When PdMnAgO4 in Imma, no. 74 is calculated with r²SCAN+U, the average vibrational frequency of the silver atoms is 101 1/cm, the average vibrational frequency of the manganese atoms is 259 1/cm, the average vibrational frequency of the palladium atoms is 252 1/cm and the average vibrational frequency of the oxygen atoms is 441 1/cm. We ran r²SCAN on calcium borohydride borate in Cmc21, no. 36 and found that its upper limit of the phonon spectrum is 2496 1/cm, its highest zone-center longitudinal optical phonon frequency is 2496 1/cm, its mean vibrational frequency is 930 1/cm, its θD (from mean phonon frequency) is 1784 K, its width of the widest forbidden frequency range between phonon bands is 1023 1/cm and its zero-point vibrational energy (ZPVE) is 172.9 meV atom⁻¹.